DFT results

According to GGA-PBEsol, FePtNi6 in P4/mmm has an electronic DOS in a window of about ±0.2 eV centered on the Fermi energy of 1.230 states/eV per atom, a spin polarisation of the electronic states near the Fermi level of -62.02 % and a largest atomic spin magnetic moment of 2.805 μ_B. According to GGA-PBEsol, BiVO4 in Cmmm has a bulk modulus B of 163 GPa. In experiments on BiVO4 (C2/c), the bulk modulus is 150 GPa.